DFT (r2SCAN) run on Tm4Zn5Ge6 (space group Cmc21) finished: ρλ along the worst axis = 215 ×10⁻¹⁶ Ω m²
DFT (r2SCAN) run on LaMgSn (space group P63/mmc, #194) finished: ρλ along the worst axis = 85.6 ×10⁻¹⁶ Ω m²